Calculated properties

trigonal Cu2Al3 (#164), biaxially strained by +1.6% in the (0001) plane
functional: DFT (PBE)
strain along the (0001) plane normal: -0.643 %

trigonal SrMn2As2 (#164), biaxially strained by -1% in the (0001) plane
functional: DFT (PBEsol)
remark: not the ground state
strain along the (0001) plane normal: 0.672 %

rhombohedral TaNbMn2Ru4 (#166), biaxially strained by -3% in the (0001) plane
functional: DFT (PBE)
strain along the (0001) plane normal: 2.604 %

trigonal MoSeTe (#164), biaxially strained by +2% in the (0001) plane
functional: PBE+D3(BJ)
strain along the (0001) plane normal: -0.849 %

hexagonal SbTaSe4 (#187), biaxially strained by -2% in the (0001) plane
functional: PBE+D3(BJ)
strain along the (0001) plane normal: 0.787 %

layered Cs3Sb2I9, biaxially strained by +1.6% in the (0001) plane
functional: DFT (PBE)
strain along the (0001) plane normal: -1.159 %

hexagonal WMoS2Te2 (#187), biaxially strained by +4.5% in the (0001) plane
functional: PBE+D3(BJ)
strain along the (0001) plane normal: -1.878 %

trigonal WSTe (#164), biaxially strained by -1.5% in the (0001) plane
functional: PBE+D3(BJ)
strain along the (0001) plane normal: 0.574 %

wurtzite BeO (#186), biaxially strained by -0.5% in the (0001) plane
functional: DFT (PBEsol)
strain along the (0001) plane normal: 0.185 %

wurtzite BP (#186), biaxially strained by -2% in the (0001) plane
functional: DFT (PBE)
strain along the (0001) plane normal: 0.232 %

rhombohedral AlGaO3 (#148), biaxially strained by +1.5% in the (0001) plane
functional: DFT (PBEsol)
strain along the (0001) plane normal: -0.925 %

ScInN2 (R-3m), -0.75% biaxial strain in the (0001) plane
functional: DFT (PBEsol)
strain along the (0001) plane normal: 0.427 %